* hydroxylated wurtzite ZnO(0001), with 5.6 bridging OH per nm², surface Zn atom (bonded to 4 O; 1.3 Å below the adsorbate-free surface's top heavy atom; Zn-O 1.97 to 2.08 Å; one of 2 alike) beside reacted SiH4 (split into SiH3 (on O) and H (on Zn)), coverage 0.92 per nm²: HSE06 ΔSCF on r²SCAN+rVV10 geometries (remark: its lab check passed, but had no case like this; the slab has an unscreened polarization field; the slab's own field lowers the top's lines by roughly 0.2 eV against the substrate's; its calibration, in a metal, may not carry over; other products may be lower) core-level Zn 2p3/2 binding energy (from the vacuum level of the adsorbate-free surface, calibrated to one measured line) 1024.71 eV